Simulation summary

[r2SCAN] Gd₂IrLiO₆ (P2₁/c): nearest neighbours (Ir–O) = 1.93 Å, nearest neighbours (Li–O) = 2.03 Å, nearest neighbours (Gd–O) = 2.27 Å
[r2SCAN] Ca₂Ir₄MnP₃ (P4̄m2): nearest neighbours (Ir–P) = 2.27 Å, nearest neighbours (Mn–Ir) = 2.43 Å, nearest neighbours (Ca–Ir) = 3.08 Å
[r2SCAN] AsCuSe₃Sn (P2₁/m): nearest neighbours (As–Se) = 2.43 Å, nearest neighbours (Cu–Se) = 2.43 Å, nearest neighbours (Sn–Se) = 2.86 Å
[r2SCAN] Cd₂O₆SrU (R3): nearest neighbours (U–O) = 2.09 Å, nearest neighbours (Cd–O) = 2.22 Å, nearest neighbours (Sr–O) = 2.42 Å
[r2SCAN] Ca₂Mn₂O₂SSe (Cm): nearest neighbours (Mn–O) = 1.95 Å, nearest neighbours (Ca–O) = 2.29 Å, nearest neighbours (Mn–S) = 2.46 Å, nearest neighbours (Mn–Se) = 2.56 Å
[r2SCAN] La4CoCu3 (P4/mmm): nearest neighbours (La–Co) = 3.10 Å, nearest neighbours (La–Cu) = 3.15 Å
[r²SCAN+U] Co6OF11 (Amm2): nearest neighbours (Co–O) = 1.74 Å, nearest neighbours (Co–F) = 1.99 Å
[r2SCAN] Cu₄Ge₄HfSc₂ (Immm): nearest neighbours (Cu–Ge) = 2.38 Å, nearest neighbours (Hf–Ge) = 2.80 Å, nearest neighbours (Sc–Ge) = 2.88 Å
[r2SCAN] Pd₂Sc₇SeTe (Imm2): nearest neighbours (Sc–Pd) = 2.66 Å, nearest neighbours (Sc–Se) = 2.83 Å, nearest neighbours (Sc–Te) = 2.90 Å
[r2SCAN] AuCu₄Er (F4̄3m): nearest neighbours (Cu–Cu) = 2.47 Å, nearest neighbours (Cu–Au) = 2.91 Å, nearest neighbours (Er–Cu) = 2.91 Å
[r2SCAN] Zr4PtAl (I422): nearest neighbours (Pt–Al) = 2.66 Å, nearest neighbours (Zr–Pt) = 2.89 Å
[r2SCAN] Al₄ScY₃ (P4/mmm): nearest neighbours (Sc–Al) = 2.93 Å, nearest neighbours (Y–Al) = 3.11 Å
[r2SCAN] IrPtZn₂ (P4/mmm): nearest neighbours (Ir–Zn) = 2.62 Å, nearest neighbours (Pt–Zn) = 2.62 Å
[r²SCAN+rVV10] AuBaBi (P6₃/mmc): nearest neighbours (Au–Bi) = 2.83 Å, nearest neighbours (Ba–Bi) = 3.66 Å
[r2SCAN] EuN₇RaSi₄ (P6₃mc): nearest neighbours (Si–N) = 1.71 Å, nearest neighbours (Eu–N) = 2.37 Å, nearest neighbours (Ra–N) = 3.03 Å
[r2SCAN] Fe3Pt6Cu (P21/m): nearest neighbours (Fe–Pt) = 2.61 Å, nearest neighbours (Pt–Pt) = 2.69 Å, nearest neighbours (Cu–Cu) = 2.71 Å
[r2SCAN] Tl2CdIn3F12 (R-3m): nearest neighbours (In–F) = 2.09 Å, nearest neighbours (Cd–F) = 2.26 Å, nearest neighbours (Tl–F) = 2.87 Å
[r²SCAN+rVV10] Tl5Ca3Cl12 (P-62m): nearest neighbours (Ca–Cl) = 2.71 Å, nearest neighbours (Tl–Cl) = 3.07 Å
[r2SCAN] InLa₃Sn₂ (Pnma): nearest neighbours (In–Sn) = 2.92 Å, nearest neighbours (La–In) = 3.22 Å, nearest neighbours (La–Sn) = 3.23 Å
[r2SCAN] InZn₅ (P4/mmm): nearest neighbours (Zn–Zn) = 2.68 Å, nearest neighbours (In–In) = 2.88 Å
[r2SCAN] Al₂Ca₅Ge₂N₈ (Pbcn): nearest neighbours (Ge–N) = 1.80 Å, nearest neighbours (Al–N) = 1.84 Å, nearest neighbours (Ca–N) = 2.34 Å
[r2SCAN] CaLa₂PtSr (P4/mmm): nearest neighbours (La–Pt) = 2.87 Å, nearest neighbours (Ca–Pt) = 2.98 Å, nearest neighbours (Sr–Ca) = 4.06 Å
[r2SCAN] TiV5Fe6 (Cmmm): nearest neighbours (V–Fe) = 2.52 Å, nearest neighbours (Ti–Fe) = 2.57 Å
[r2SCAN] GeRh₆Zn₅ (Cmmm): nearest neighbours (Rh–Ge) = 2.54 Å, nearest neighbours (Rh–Zn) = 2.55 Å
[r2SCAN] Ge₄InLa₄Rh (C2/m): nearest neighbours (Rh–Ge) = 2.55 Å, nearest neighbours (Ge–Ge) = 2.63 Å, nearest neighbours (In–Ge) = 3.02 Å, nearest neighbours (La–Ge) = 3.06 Å
[r²SCAN+U+rVV10] CrGdI₆ (C2): nearest neighbours (Cr–I) = 2.76 Å, nearest neighbours (Gd–I) = 3.03 Å
[r2SCAN] Ag₅Al₆Zn (C2/m): nearest neighbours (Zn–Al) = 2.74 Å, nearest neighbours (Ag–Al) = 2.75 Å
[r²SCAN+rVV10] C₂₆H₄₆O₄ (P1̄): nearest neighbours (C–H) = 1.08 Å, nearest neighbours (C–O) = 1.36 Å, nearest neighbours (C–C) = 1.39 Å
[r2SCAN] Ge₂InLa₂ (Pbam): nearest neighbours (Ge–Ge) = 2.53 Å, nearest neighbours (In–Ge) = 3.05 Å, nearest neighbours (La–Ge) = 3.12 Å
[r2SCAN] RuSeSn (P2₁/c): nearest neighbours (Ru–Se) = 2.41 Å, nearest neighbours (Sn–Ru) = 2.68 Å
[r2SCAN] Ba₃Ga₂Zn₄ (C2/m): nearest neighbours (Zn–Ga) = 2.54 Å, nearest neighbours (Ba–Ga) = 3.55 Å, nearest neighbours (Ba–Zn) = 3.57 Å
[r2SCAN] Ni₅Sb₃Y (Cmcm): nearest neighbours (Ni–Sb) = 2.50 Å, nearest neighbours (Ni–Ni) = 2.51 Å, nearest neighbours (Y–Ni) = 3.06 Å